trigonal VSnS₃Se (space group P3m1) by DFT (PBE) -> net moment 0.18 μB per atom
Na2InGa (space group F-43m) by SevenNet-l3i5 (machine-learned potential) -> energy of formation -0.11 eV per atom
CdPb₅O₆, two-dimensional (2D) nanosheet, in-plane uniaxial ε = -0.5%, ⊥ shortest lattice translation by DFT (PBEsol) -> energy relative to the unstrained cell 0.056 meV/atom, uniaxial stress, positive in tension -0.054 N/m
monoclinic FeCo₂Pt (space group Cm), -0.75% strain applied along the [001] axis by EAM (force field) -> volume 11.8 Å³ per atom
chromium ditelluride, two-dimensional (2D) nanosheet by DFT (PBE) (remark: not the ground state) -> density of states within about 0.2 eV of the Fermi level 0.580 states/eV per atom, spin polarisation near the Fermi level 67.29 %, largest spin moment on one atom 2.685 μB
Zn3SeTe2 (space group P3m1) by hybrid DFT (HSE06) -> theoretical smallest direct gap 1.496 eV
PbHgS2 (space group P3m1) by PBEsol+U -> theoretical smallest direct gap 0.843 eV
monoclinic Pd₈GeSi₇ (space group Pm) by PET-OMat-S (machine-learned potential) -> lowest optical phonon at the zone centre (negative if imaginary) 65.42 cm⁻¹
rhombohedral AsBN₂ (space group R3m) by rev-vdW-DF2 -> hole mass (harmonic mean over directions) 1.471 m_e
4H-SiC (space group P63mc), -1.5% biaxial strain in the (0001) plane by PBE+D3 -> mean electron mass 0.35 electron masses [measured: unstrained SiC (4H, P63mc): electron mass 0.4 m_e (per valley with 3 valleys, used for Richardson constant on (0001))]
tetragonal TiCoNiAl (space group P4mm) by DFT (PBE) -> lattice constant a 2.986 Å, lattice constant c 5.730 Å, density 6.256 g/cm³, mean distance to the nearest neighbour 2.530 Å
CsCl-type AlIr by DFT (PBEsol) (remark: doubtful) -> density of states within about 0.2 eV of the Fermi level 0.268 states/eV per atom